1. BaAl2TiO6 (space group P21/c), at 2.5 GPa: rigid-ion Morse (force field) volume 12.1 A^3/atom
2. TiSiGe (space group Amm2): HISS average DOS within approximately ±0.2 eV of the Fermi level 0.156 states/eV per atom
3. ScB3N4 (space group Cm): HSE06 hybrid DFT theoretical band gap 1.37 eV
4. CrFe5Al2 (space group I4/mmm), under uniaxial strain of +2.4% in the [001] direction: DFT (PBEsol) a-axis length 3.903 Å, lattice parameter c 11.59 Å, density ρ 7.245 g/cm3, mean NN distance 2.408 Å, d_min(Al–first shell) 2.475 Å, distance from aluminum to the furthest atom in its first coordination sphere 2.902 Å
5. TiSn3S6Se2 (space group C2): PET-OMat-S (machine-learned potential) (remark: without LO-TO splitting) highest phonon wavenumber at q = 0 (without LO–TO splitting) 325 cm^-1
6. Cu2Sb-type MnAlGe (space group P4/nmm), -2.25% biaxial strain in the (001) plane, other dimensions held: HISS net spin moment 1.05 Bohr magnetons per atom; vs lab value: unstrained MnAlGe (Cu2Sb type, P4/nmm): saturation moment per atom = 0.567 μB (spontaneous moment)
7. C10F8 (space group P21/c), at 0.5 GPa: rVV10 lowest optical-branch frequency at the BZ center (negative for an imaginary mode) 29.60 cm^-1
8. LaMgHfAs3 (space group P21/m): r2SCAN meta-GGA average DOS within approximately ±0.4 eV of the Fermi level 0.108 states/eV per atom